Computed values

1. clean monoclinic ZrO₂(-111), ordered monolayer of the phosphonic acid C4H11O3P (R-PO(OH)2 → RPO3H* + H*, R = butyl, H* on a surface anion): optB88-vdW on rev-vdW-DF2 geometries (remark: not checked against measurements; a small difference, which magnifies errors; at one density or more, a proton has passed between the heads, so the equation gives their average form; at one density or more, protons moved, so the layer isn't quite the equation's product) reaction energy per added molecule (on going from 2.25 to 4.51 per nm², negative if favourable) -2.2 eV
2. bare Ru(0001), reaction Hf(NMe2)4 → Hf(NMe2)3* + NMe2* (Hf(NMe2)4 = tetrakis(dimethylamido)hafnium) at a full inhibitor layer of iodoethane (bound by EtI → C2H4* + I* + ½ H2; 2.5 per nm²), 1.57 nm² cell, gas at 10 Pa: transition-state theory on optB88-vdW//r2SCAN+rVV10 (remark: not checked against measurements; from a constrained structure, not a true saddle; the inhibitors move aside, over an unknown barrier; with estimated vibrations) log10 of the rate constant of the reaction from the adsorbed state in s⁻¹ (250 °C) -10.0
3. elemental silicon-I, pair made of a substitutional boron impurity and interstitial iron, charge 0, spin 3/2, about C3v symmetry, nucleus: Si with 1 B at 2.13 Å, 3 Si at 2.37 to 2.47 Å and 1 Fe at 2.56 Å, 2.56 Å from the atom with the most spin, mean of 3 alike: DD-PBE0 on HSE06 geometries net spin on the atom (in its Voronoi cell) 0.017 electrons
4. S-covered Cu(111) at a coverage of 9.1 S atoms/nm², starting from the clean surface, reaction H2S(g) → S(surface) + H2(g), 0.66 nm² surface cell: rev-vdW-DF2//r2SCAN+rVV10 (remark: r2SCAN+rVV10 missed its lab check; a rebuilt layer, which a real surface needn't reach) mean reaction energy (from zero up to this coverage) -0.88 eV
5. (111) nickel monosilicide surface [Pnma, no. 62], outer planes as cut: Si/Si/Ni/Si at depths of 0.0/0.1/0.2/0.4 Å, axes: 5.2 × 3.4 × 5.6 Å: rev-vdW-DF2 (remark: not checked against measurements) work function 4.97 eV [measured: NiSi (Pnma): work function = 4.82 eV]
6. methylated amorphous SiO2 (a model of SiOCH), with 2.8 Si-CH3 and 1.4 OH per nm², reaction O-H* + SiH3(NiPr2) → O-SiH2(NiPr2)* + H2 (SiH3(NiPr2) = (diisopropylamino)silane), 1.45 nm² cell: rev-vdW-DF2//r2SCAN+rVV10 (remark: not checked against measurements; one patch of a glass that a learned potential made; the slab may have a lower form) reaction energy (from the separated reactants to the adsorbed products) -1.58 eV, reaction energy (from the separated reactants to the separated products) -1.53 eV, desorption energy of the gaseous product 0.05 eV
7. Si–Ge bond cleavage in Si(OH)₃-GeH₃ (a cluster model of SiGe) by OH⁻ in aqueous solution, extra explicit waters: 3, etchant: 1 M, mechanism: associative: B3LYP-D4/C-PCM (remark: this method missed its lab check; ωB97M-V's barriers for Ge and SiGe are far above those from measured etch rates) Gibbs energy rise at 25 °C (between the two points that set ωB97M-V's barrier) 68.6 kJ/mol
8. the reaction MoCp(CO)2(NO)(g) + 3/2 N2H4(g) → Mo(s) + 4 HCN(g) + 3 CO(g) + 7/2 H2(g): CCSD(T) with measured sublimation enthalpies reaction enthalpy at 298 K 2.62 eV
9. a-InGaZnO₄ (low density, 4.75 g/cc), Ga atom (bonded to 4 O at 1.82 to 1.88 Å) (the lower in coupling of 2 such), melt-quench model no. 4, without defects: r2SCAN with semicore states (remark: such values missed their lab check; a learned potential made the glass) quadrupole coupling C_Q of ⁷¹Ga 15.2 MHz
10. gas-phase reaction InMe2Et → InMeEt + Me: ωB97M(2)//PBE0-D3(BJ) (remark: not checked against measurements) bond dissociation enthalpy at 298 K 268.7 kJ/mol
11. gaseous FeI, name: iron monoiodide: B2GP-PLYP-D3(BJ)//ωB97X-D3(BJ) (remark: not checked against measurements; a ground state's spin is unsure; probably a little low, as the bonds to iodine come out too short) vertical electron affinity 1.51 eV
12. atomic Zr adsorbed on the Si/Zr-terminated (111) facet of ZrSi (structure type CrB), bulk-terminated, minimum-surface-energy termination: r²SCAN (remark: this method missed its lab check on pure metals' adatoms; uses lower magnetic states in which it wasn't relaxed; the path runs obliquely to this direction) migration barrier (along [1-10]) 0.77 eV, activation energy of diffusion, formation plus migration (along [1-10], stoichiometric crystal at 300 °C) 3.52 eV, migration barrier (across [1-10]) 0.77 eV, activation energy of diffusion, formation plus migration (across [1-10], stoichiometric crystal at 300 °C) 3.52 eV